DFT results

rhombohedral rubidium indium actinium bromide (RbIn2AcBr6) (R3) / r²SCAN+rVV10 / Rb 4p electron count per atom (filled states) 6.0 / DOS-weighted average of E − E_VBM over occupied Rb 4p states -10.09 eV / In 5s electron count per atom (filled states) 1.9 / DOS-weighted average of E − E_VBM over occupied In 5s states -2.15 eV / In 5p electron count per atom (filled states) 0.8 / Ac 6d electron count per atom (filled states) 1.6
monoclinic C7H7BrO2 (P2_1) / r²SCAN+rVV10 / C 2p electron count per atom (filled states) 2.7 / DOS-weighted average of E − E_VBM over occupied C 2p states -4.73 eV / H 1s electron count per atom (filled states) 0.7 / DOS-weighted average of E − E_VBM over occupied H 1s states -5.18 eV / O 2p electron count per atom (filled states) 4.5 / DOS-weighted average of E − E_VBM over occupied O 2p states -4.03 eV
orthorhombic bismuth chromium oxide (BiCrO4) (Fddd) / r²SCAN+U / O 2p electron count per atom (filled states) 4.8 / centroid of the occupied O 2p PDOS (EF = 0) -4.32 eV
trigonal rubidium scandium niobium oxide (Rb3ScNb2O8) (P-3m1) / r2SCAN / O 2p electron count per atom (filled states) 4.9 / DOS-weighted average of E − E_VBM over occupied O 2p states -1.49 eV
monoclinic lanthanum tin bismuth selenide (La4SnBi2Se) (P2/m) / r²SCAN+rVV10 / La 5d electron count per atom (filled states) 2.0 / centroid of the occupied La 5d PDOS (EF = 0) -2.03 eV / La 4f electron count per atom (filled states) 0.1 / centroid of the occupied La 4f PDOS (EF = 0) -1.33 eV / Sn 5s electron count per atom (filled states) 1.4 / centroid of the occupied Sn 5s PDOS (EF = 0) -6.53 eV
monoclinic bismuth gallium oxide (Bi5Ga2O12) (C2/m) / r2SCAN / Bi 6s electron count per atom (filled states) 1.6 / centroid of the occupied Bi 6s PDOS (EF = 0) -8.56 eV / Bi 6p electron count per atom (filled states) 1.2 / centroid of the occupied Bi 6p PDOS (EF = 0) -4.11 eV / Ga 4s electron count per atom (filled states) 0.5 / centroid of the occupied Ga 4s PDOS (EF = 0) -5.95 eV
VMn2As (Fm-3m) / r2SCAN / V 3d electron count per atom (filled states) 4.0 / centroid of the occupied V 3d PDOS (EF = 0) -2.22 eV / Mn 3d electron count per atom (filled states) 5.7 / centroid of the occupied Mn 3d PDOS (EF = 0) -3.11 eV / As 4s electron count per atom (filled states) 1.7 / centroid of the occupied As 4s PDOS (EF = 0) -12.73 eV
InGaF4 (C2/m) / r2SCAN / In 5s electron count per atom (filled states) 1.7 / DOS-weighted average of E − E_VBM over occupied In 5s states -1.43 eV / In 5p electron count per atom (filled states) 0.5 / DOS-weighted average of E − E_VBM over occupied In 5p states -3.73 eV / Ga 4s electron count per atom (filled states) 0.4 / DOS-weighted average of E − E_VBM over occupied Ga 4s states -8.17 eV
CsCoOsP2 (I-4m2) / r2SCAN / Cs 5p electron count per atom (filled states) 6.0 / centroid of the occupied Cs 5p PDOS (EF = 0) -9.49 eV / Co 3d electron count per atom (filled states) 8.0 / centroid of the occupied Co 3d PDOS (EF = 0) -1.62 eV / Os 5d electron count per atom (filled states) 7.2 / centroid of the occupied Os 5d PDOS (EF = 0) -3.29 eV
Ca2Mg2NiAs3 (P63/mmc) / r2SCAN / Ni 3d electron count per atom (filled states) 9.0 / centroid of the occupied Ni 3d PDOS (EF = 0) -1.29 eV / As 4s electron count per atom (filled states) 1.8 / centroid of the occupied As 4s PDOS (EF = 0) -10.64 eV / As 4p electron count per atom (filled states) 4.8 / centroid of the occupied As 4p PDOS (EF = 0) -2.52 eV
tetragonal lithium lanthanum iridium germanide (LiLa2Ir4Ge3) (P-4m2) / r2SCAN / Ge 4s electron count per atom (filled states) 1.4 / centroid of the occupied Ge 4s PDOS (EF = 0) -9.52 eV / Ge 4p electron count per atom (filled states) 2.8 / centroid of the occupied Ge 4p PDOS (EF = 0) -3.96 eV
CsInSnBr6 (P312) / r²SCAN+rVV10 / Cs 5p electron count per atom (filled states) 6.0 / DOS-weighted average of E − E_VBM over occupied Cs 5p states -7.42 eV / In 5s electron count per atom (filled states) 0.9 / DOS-weighted average of E − E_VBM over occupied In 5s states -6.34 eV / In 5p electron count per atom (filled states) 1.5 / Sn 5s electron count per atom (filled states) 2.0
MnSi2O5 (C2/c) / r²SCAN+U / Mn 3d electron count per atom (filled states) 5.2 / DOS-weighted average of E − E_VBM over occupied Mn 3d states -2.17 eV / Si 3p electron count per atom (filled states) 0.9 / DOS-weighted average of E − E_VBM over occupied Si 3p states -6.19 eV / O 2p electron count per atom (filled states) 5.2 / DOS-weighted average of E − E_VBM over occupied O 2p states -4.01 eV
monoclinic RbYSi2O6 (C2/c) / r2SCAN / Rb 4p electron count per atom (filled states) 5.9 / DOS-weighted average of E − E_VBM over occupied Rb 4p states -8.30 eV / Y 4d electron count per atom (filled states) 1.2 / DOS-weighted average of E − E_VBM over occupied Y 4d states -2.71 eV / Si 3p electron count per atom (filled states) 0.9 / DOS-weighted average of E − E_VBM over occupied Si 3p states -4.07 eV
orthorhombic Ir-Cu-Zn compound IrCu2Zn8 (Immm) / r2SCAN / Ir 5d electron count per atom (filled states) 8.6 / centroid of the occupied Ir 5d PDOS (EF = 0) -2.81 eV / Cu 3d electron count per atom (filled states) 9.8 / centroid of the occupied Cu 3d PDOS (EF = 0) -3.61 eV / Zn 3d electron count per atom (filled states) 10 / centroid of the occupied Zn 3d PDOS (EF = 0) -7.77 eV
C10H10Cl5FeN2 (Ama2) / r²SCAN+rVV10 / C 2p electron count per atom (filled states) 2.6 / DOS-weighted average of E − E_VBM over occupied C 2p states -5.27 eV / Cl 3p electron count per atom (filled states) 5.6 / DOS-weighted average of E − E_VBM over occupied Cl 3p states -1.52 eV